Q: What does r2SCAN+rVV10 give for monoclinic Ba$_6$O$_2$Sn in C2/m?
A: The log moment slope with log volume is 0.03 and the hydrostatic bulk modulus is 9.5 GPa.

Q: What does r²SCAN give for tetragonal Ca$_2$CoGe$_4$Ir$_3$ in P$\bar{4}$m2?
A: The log moment slope with log volume is 13.9 and the hydrostatic bulk modulus is 129 GPa.

Task: estimate the r²SCAN result for tetragonal Co$_2$Ge$_2$Th in I4/mmm.
Answer: log moment slope with log volume 1.46 and hydrostatic bulk modulus 143 GPa

Task: estimate the r²SCAN result for rhombohedral GdLaO$_2$ in R$\bar{3}$m.
Answer: log moment slope with log volume -0.01 and hydrostatic bulk modulus 121 GPa

Q: What does r2SCAN+rVV10 give for Ag2MnAlSe4 in I-4?
A: The log moment slope with log volume is 0.51 and the hydrostatic bulk modulus is 58.9 GPa.

Task: estimate the r2SCAN+U result for CuMn3(PO4)4 in Pm.
Answer: log moment slope with log volume 0.25 and hydrostatic bulk modulus 64.5 GPa

Q: What does r²SCAN give for tetragonal Ru$_4$ScZr$_5$ in P4/mmm?
A: The log moment slope with log volume is 2.23 and the hydrostatic bulk modulus is 125 GPa.

Q: What does r²SCAN give for tetragonal FePt$_9$Sc$_2$ in P4/mmm?
A: The log moment slope with log volume is 0.64 and the hydrostatic bulk modulus is 228 GPa.